Simulation summary

a free pair of neutral osmium and mercury atoms (lowest-lying state found, measured from the free-atom dissociation limit) was studied in scalar-relativistic MP2 (remark: not checked against measurements; lacks spin-orbit coupling, which matters here; less sure, as one determinant describes the pair poorly), where its interaction energy (2 Å apart) equals 4.554 eV, its interaction energy (2.4 Å apart) equals 0.393 eV and its interaction energy (2.6 Å apart) equals 0.031 eV.
an isolated pair of neutral Os and Tl atoms (lowest electronic state found, relative to the separate atoms) was studied in scalar-relativistic CCSD(T) (remark: not checked against measurements), where its interaction energy (0.45 Å apart) equals 8068.8 eV, its interaction energy (1 Å apart) equals 354.2 eV and its interaction energy (1.1 Å apart) equals 226.6 eV.
Within scalar-relativistic MP2, an isolated pair of neutral La and Re atoms (lowest electronic state found, relative to the separate atoms) (remark: not checked against measurements; lacks spin-orbit coupling, which matters here) is found to have an interaction energy (1.1 Å apart) of 192.3 eV, an interaction energy (1.2 Å apart) of 118.4 eV, an interaction energy (1.3 Å apart) of 72.00 eV and an interaction energy (1.4 Å apart) of 42.61 eV.
an isolated pair of neutral Ta and Pb atoms (lowest electronic state found, relative to the separate atoms) was studied in scalar-relativistic Hartree-Fock (remark: not checked against measurements; lacks spin-orbit coupling, which matters here), where its interaction energy (1.2 Å apart) equals 148.5 eV, its interaction energy (1.3 Å apart) equals 99.56 eV, its interaction energy (1.4 Å apart) equals 67.35 eV, its interaction energy (1.5 Å apart) equals 45.84 eV, its interaction energy (1.6 Å apart) equals 31.35 eV and its interaction energy (1.8 Å apart) equals 14.77 eV.